DFT results

1. gaseous RhMeF2, name: difluoro(methyl)rhodium: ωB97X-D3(BJ) Rh Hirshfeld charge 0.61 e, Hirshfeld partial charge on the methyl (Me) ligand 0.00 e, Hirshfeld (stockholder) charge of each F atom -0.30 e, Hirshfeld atomic spin population of rhodium 1.67, Hirshfeld-partitioned spin population of the methyl fragment -0.02, integrated spin density on each F atom (Hirshfeld partitioning) 0.18
2. CH₂CO on the (111) surface of rhodium: rev-vdW-DF2 ΔZPVE on adsorption 0.07 eV, net adsorbate charge (Bader partitioning of the electron density) -0.43 e, work function shift on adsorption at 1 adsorbate per 1.01 nm² -0.14 eV, harmonic ν_max of the adsorbate 3058 1/cm
3. t-Hf₀.₅Zr₀.₅O₂ (space group P42/nmc) with 3.12% Ge on cation sites and 3.12% uncompensated V_O per O site, no applied stress, one SQS realization with cell contents Zr₁₆Hf₁₅GeO₆₂: DFT-r2SCAN (remark: not checked against measurements) shortest cell edge in the pseudocubic setting 5.078 Å, intermediate pseudocubic lattice constant 5.082 Å, pseudocubic long-axis length 5.223 Å
4. CH₂ on fluorinated monoclinic HfO₂(-111) with 18.3 F/nm², molecular adsorption, coverage 0.76 nm⁻²: HSE06-D3//r²SCAN+rVV10 (remark: not checked against measurements; the surface is metastable, as it has a lower form; a bond of the surface opens) E_slab+ads − E_slab − E_ads,free -2.15 eV